DFT results

1. amorphous InGaZnO4, O atom (bonded to 3 Ga; 2.64 Å from the defect) at an O vacancy (charge +2; the missing O was bonded to 1 In, 2 Ga and 1 Zn; nearest metals Ga at 2.3 Å, In at 2.4 Å, Ga at 2.5 Å, Ga at 2.8 Å and Zn at 2.9 Å): HSE06 on r²SCAN geometries (remark: such values missed their lab check; a learned potential made the glass) ¹⁷O quadrupolar coupling constant C_Q 6.03 MHz